First-principles data

We ran r2SCAN ΔSCF on a Ta atom (bonded to 1 O at 2.08 Å, 5 N at 2.23 to 2.39 Å and 1 Ta at 2.75 Å; 2.9 Å from the defect's centre; in the electrode's outer plane) at H on O's site (1.9 Å into the amorphous HfO2 from the electrode's outer plane) in a stack of TaN(001)/a-HfO₂/TaN(001) (+4.8 O/nm²) (remark: atoms' shifts narrowly missed their lab check; one small model of the interface; the stack has a lower, rebuilt form; includes a wider rearrangement of the stack; atoms move off their sites) and found that its Ta 4f core-level shift (CLS) referenced to the same atom in the defect-free cell is -0.26 eV.
We ran r2SCAN ΔSCF on the Ta_{W}–Cl_{Se} pair in 2H-WSe₂ (P6₃/mmc) (2H polytype, at the measured lattice, charge 0, atom: Ta with 1 Cl at 2.50 Å and 5 Se at 2.54 to 2.56 Å, part of the defect) (remark: such values missed their lab check, which had only other elements; the frozen core may make Ta's shifts 10 to 20% too large) and found that its ΔEB(Ta 4f) relative to Ta_W (q = -1) is 0.67 eV, its initial-state contribution to the Ta 4f core-level shift relative to substitutional Ta on the W site in charge state -1 is 0.68 eV and its core-hole screening contribution to the Ta 4f binding-energy shift with respect to substitutional Ta_W with charge -1 is -0.01 eV.